{"formula": "trigonal Zr₃Mo₃C₂N₄", "sg": "P-3m1, #164", "xc": "DFT (PBEsol)", "C33 [GPa]": 614.9, "C44 [GPa]": 58.71, "polycrystalline Poisson's ratio ν (Hill average)": 0.337, "vL (polycrystal) [km/s]": 7.219, "polycrystalline transverse sound velocity [km/s]": 3.577, "Debye temperature (elastic) [K]": 531.7}
{"formula": "hexagonal NaCuAs", "sg": "P6₃/mmc, #194", "xc": "r2SCAN meta-GGA", "C33 [GPa]": 40.23, "C44 [GPa]": 14.22, "polycrystalline Poisson's ratio ν (Hill average)": 0.296, "vL (polycrystal) [km/s]": 4.114, "polycrystalline transverse sound velocity [km/s]": 2.213, "Debye temperature (elastic) [K]": 268.9}
{"formula": "trigonal Ge₅Si₇", "sg": "P3m1, #156", "xc": "GFN1-xTB (tight binding)", "C33 [GPa]": 155.7, "C44 [GPa]": 30.23}
{"formula": "trigonal InCu₂GaO₄", "sg": "P-3m1, #164", "xc": "DFT (PBEsol)", "C33 [GPa]": 414.6, "C44 [GPa]": 22.61, "polycrystalline Poisson's ratio ν (Hill average)": 0.364, "vL (polycrystal) [km/s]": 5.676, "polycrystalline transverse sound velocity [km/s]": 2.624, "Debye temperature (elastic) [K]": 381.2}